Computed values

Task: estimate the r2SCAN with HSE06 band edges result for a Mn-on-Ga substitution in chalcopyrite Ga0.5Al0.5N (under the most favorable growth conditions for the defect).
Answer: energy of defect formation with the Fermi level at the gap centre 1.44 eV

Task: estimate the r2SCAN with HSE06 band edges result for a Cl-on-O substitution in ordered Mg0.125Cd0.875O (P3m1, #156) (growth environment in which the defect forms most readily, lattice site 1b (1/3, 2/3, 0.89)) (remark: further charges may be stable; Its formation energy is below zero at every Fermi level, so either the crystal takes up this defect in bulk, or a competing phase that would limit it isn't listed).
Answer: energy of defect formation with the Fermi level at the gap centre -1.10 eV

Task: estimate the r2SCAN with HSE06 band edges result for a Ti-on-Si antisite in calcium titanium silicate (C2/c, #15) (under the most favorable growth conditions for the defect).
Answer: energy of defect formation with the Fermi level at the gap centre 0.43 eV

Q: What does r2SCAN with HSE06 band edges give for a Mn-on-Li substitution in TbLiSe2 (R-3m, #166) (under the most favorable growth conditions for the defect) (remark: further charges may be stable)?
A: The energy of defect formation with the Fermi level at the gap centre is -0.40 eV.